{"compound": "Mo-decorated Σ3 (111)[1-10] STGB of BCC W", "system": "taking the place of tungsten atoms, 5.75 solute atoms per square nanometre", "method": "r²SCAN + Landauer transport", "remark": "this method missed its lab check on pure metals' clean boundaries; may not be converged", "added area-specific resistance vs. the undoped boundary [fΩ m²]": 0, "ASR (area-specific resistance) [fΩ m²]": 1.47, "average probability of electron reflection [%]": 55.3, "conductance per area from the Landauer formula [×10¹⁵ S/m²]": 0.3773}